crystal & system & functional & remark & result \\
\hline
amorphous InGaZnO4 of low density (5.53 g/cm³) & Ga atom (bonded to 4 O; 3.15 Å from the defect) at an O vacancy holding two H (charge +2; as one H on metal and a hydroxyl; the missing O was bonded to 2 In, 1 Ga and 1 Zn; nearest metals Ga at 1.7 Å, Zn at 2.0 Å, In at 2.6 Å, In at 2.9 Å and Ga at 3.1 Å) & r2SCAN meta-GGA & such values missed their lab check; a learned potential made the glass & nuclear quadrupole coupling constant C_Q of ⁷¹Ga -25.2 MHz; EFG tensor asymmetry 0.77 \\
a-Ga$_2$O$_3$ & Ga atom (bonded to 5 O at 1.90 to 2.01 Å) (the higher in coupling of 2 such), defect-free quenched configuration #4 & HSE06 on r2SCAN geometries & such values missed their lab check; a learned potential made the glass & nuclear quadrupole coupling constant C_Q of ⁷¹Ga 25.0 MHz \\